Simulation summary

| Formula | Space group | Functional | Remark | Largest local moment [μB] | Spontaneous magnetization [T] | abs(P(EF)) [%] | Energetic preference for ferromagnetism over the lowest-lying alternative ordering [meV per magnetic atom] |
|---|---|---|---|---|---|---|---|
| IrV2O5 | Pmn21 | r2SCAN+U | the magnetic order is undecided | 0.90 | 0.29 | 5 | 0.0 |